First-principles data

[r2SCAN+D3(BJ)-ATM] rhombohedral BaCa₂LaAg₄ (R3̄m, no. 166), neutral lanthanum antisite on the silver site (La_Ag) (next to 6 Ag, 3 Ba, 4 Ca and 1 La), 32-atom cell: N(E) within ~0.4 eV of EF = 0.698 states/eV per atom
[HSE] hexagonal TiRhP (P6̄2m, no. 189), (101̄0) surface, 16.2 Å film: vacuum work function = 3.69 eV
[DFT-LDA] rhombohedral Ag₂Cu₂In (R3̄m, no. 166), (101̄1) surface, 10.0 Å film: vacuum work function = 4.16 eV
[HSE] trigonal Ga₅AlAs₄Sb₂ (P3m1, no. 156): calculated largest eigenvalue gap in the neighborhood of the Fermi level = 0.366 eV, calculated highest occupied to lowest unoccupied eigenvalue gap = 0.366 eV
[GGA-PBEsol] tetragonal NiPt (I4₁/amd, no. 141), (001) surface, 5.7 Å film: surface energy σ = 2.41 J m⁻²
[HSE06+D3(BJ)] monoclinic SnTiNb₂S₈ (Cm, no. 8): calculated band gap Eg = 0.00 eV
[HSE] AuCu2Zn (Pmmm), (110) surface, 13.1 Å film: N(E) within ~0.2 eV of EF = 0.236 states/eV per atom
[GGA-PBEsol] monoclinic FeNi₃P₂ (C2/c, no. 15): cell parameter a = 6.898 angstrom, b lattice parameter = 11.07 angstrom, lattice constant c = 4.832 angstrom